First-principles data

Task: estimate the HSE06 result for v_In–W_In in bixbyite indium sesquioxide in Ia3̄ (charge +1, spin 1/2, on the In site with 6 O at a mean 2.18 Å and the In site with 6 O at a mean 2.19 Å, about C1 symmetry, nucleus: In with 6 O at 2.07 to 2.30 Å, 2.3 Å from the atom with the most spin) (remark: this charge is never the stable one; the isotropic part lacks core polarization).
Answer: A(¹¹⁵In) principal value (smallest in magnitude) -144 MHz, principal ¹¹⁵In hyperfine coupling constant of intermediate magnitude -146 MHz and principal ¹¹⁵In hyperfine coupling constant of largest magnitude -150 MHz